Hf3Au2Zn4 (C2/m) | DFT-r2SCAN | hyperbolic spectral bandwidth Δ(ħω): 0.00 eV | average interband dielectric loss factor ε″ over the 800–2500 nm band: 29
trigonal CsF6RbRu (No. 149) | DFT-r2SCAN | shortest Ru–F bond length: 1.93 Å | shortest Rb–F bond length: 2.75 Å | shortest Cs–F bond length: 3.04 Å
NaMg3(HPO4)2(PO4) (C2/c) | DFT-r2SCAN | elastic modulus c44: 49.1 GPa | elastic modulus c55: 64.5 GPa | elastic modulus c66: 52.0 GPa | elastic modulus c15: 5.9 GPa | elastic modulus c25: 2.8 GPa | elastic modulus c35: -8.8 GPa
triclinic C14H10BrN3O3 (No. 1) | r2SCAN+rVV10 | ΔE(VB1–VB2): 0.16 eV
tetragonal LaNiP (No. 109) | DFT-r2SCAN | spectral reflectance R(λ) at 450 nm: 39 % | spectral reflectance R(λ) at 550 nm: 45 % | spectral reflectance R(λ) at 633 nm: 48 % | spectral reflectance R(λ) at 650 nm: 48 %
monoclinic Cl5MnRbZn (No. 15) | DFT-HSE06 | calculated direct gap Eg^dir: 5.16 eV
tetragonal AgGa4Sn3Sr2 (No. 115) | DFT-r2SCAN | Im ε_inter at ħω = 0.5 eV: 74 | Im ε_inter at ħω = 0.75 eV: 30 | Im ε_inter at ħω = 1 eV: 26 | Im ε_inter at ħω = 1.25 eV: 26 | Im ε_inter at ħω = 1.5 eV: 35 | Im ε_inter at ħω = 2 eV: 22
Nb12MoO33 (P1) | r2SCAN shifted to the HSE06 gap | E_onset (direct absorption, α = 1/μm): 4.08 eV | calculated absorption threshold measured from the band-gap energy: 0.65 eV | E_onset (direct absorption, α = 10/μm): 4.48 eV | direct absorption coefficient at 589 nm: 0.00 per μm | maximum theoretical PV efficiency for a 0.5-micrometer-thick absorber (direct absorption only): 0.1 %
C11H10Cl2N2NiO (P-1) | r2SCAN+rVV10 | saturation magnetic polarisation Js: 0.081 T
Sc2Ru3Si4 (C2/c) | DFT-r2SCAN | Im ε_inter at ħω = 0.5 eV: 21 | Im ε_inter at ħω = 0.75 eV: 13 | Im ε_inter at ħω = 1 eV: 16 | Im ε_inter at ħω = 1.25 eV: 17 | Im ε_inter at ħω = 1.5 eV: 20 | Im ε_inter at ħω = 2 eV: 22
monoclinic Ca3Ga2N4 (No. 12) | r2SCAN + spin-orbit coupling | hole-band spin splitting: 0.00 meV | VB spin-splitting coefficient α: 0.00 eV Å | conduction-band spin splitting: 0.00 meV | linear spin-splitting coefficient of the conduction band: 0.00 eV Å
orthorhombic CoNiPtV (No. 47) | DFT-r2SCAN | 3d orbital population per V atom (occupied states): 3.9 | vanadium 3d band centre (filled states only, Fermi level at zero): -2.62 eV | 3d orbital population per Co atom (occupied states): 7.8 | cobalt 3d band centre (filled states only, Fermi level at zero): -2.56 eV | 3d orbital population per Ni atom (occupied states): 8.8 | nickel 3d band centre (filled states only, Fermi level at zero): -2.34 eV
trigonal Cs3O6PmSb2 (No. 164) | DFT-r2SCAN | me* in the ab plane: 1.1 m_0 | electron effective mass me* along the c direction: 9.9 m_0
monoclinic BrCs5H4 (No. 12) | r2SCAN+rVV10 | calculated band gap: 3.18 eV
orthorhombic InPdY (No. 62) | DFT-r2SCAN | average net Bader charge per Y atom: 1.67 e | average net Bader charge per Pd atom: -1.46 e | average net Bader charge per In atom: -0.21 e
monoclinic AlCa3Ga3 (No. 12) | DFT-r2SCAN | aluminum electric field gradient (Vzz): -0.93 ×10²¹ V/m² | (Vxx − Vyy)/Vzz at the Al site: 0.97 | magnitude of the Al quadrupole coupling constant: 3.30 MHz | Al NQR frequency ν_NQR (highest line): 0.877 MHz
monoclinic I2O2Pb2Zn (No. 12) | DFT-HSE06 | calculated direct gap Eg^dir: 3.23 eV | calculated SOC-corrected band gap: 2.77 eV | calculated lowest direct bandgap including spin-orbit interaction: 2.80 eV
V12IrAl3 (Pmmm) | DFT-r2SCAN | 3d orbital population per V atom (occupied states): 4.0 | vanadium 3d band centre (filled states only, Fermi level at zero): -1.49 eV | 5d orbital population per Ir atom (occupied states): 7.8 | iridium 5d band centre (filled states only, Fermi level at zero): -4.02 eV | 3p orbital population per Al atom (occupied states): 2.6 | aluminum 3p band centre (filled states only, Fermi level at zero): -2.65 eV
Sn2GeF6 (P-1) | DFT-r2SCAN | calculated lowest direct bandgap including spin-orbit interaction: 3.76 eV
trigonal MgO6PuRh (No. 163) | DFT-HSE06 | calculated direct gap Eg^dir: 1.95 eV
Ti5Ta2Nb5 (C2/m) | DFT-r2SCAN | density of states at the Fermi level with spin-orbit coupling: 1.35 per eV per atom | SOC-corrected cohesive energy: 5.80 eV/atom
tetragonal Co8Fe (No. 139) | DFT-r2SCAN | Fe 3d PDOS at EF (states/eV/Fe atom): 0.68 | Co 3d PDOS at EF (states/eV/Co atom): 0.61
orthorhombic In2MgRh2 (No. 74) | DFT-r2SCAN | elastic modulus c44: 58.0 GPa | elastic modulus c55: 33.6 GPa | elastic modulus c66: 58.7 GPa
tetragonal HfMnO6Sr2 (No. 123) | r2SCAN+U | E_form: -3.08 eV/atom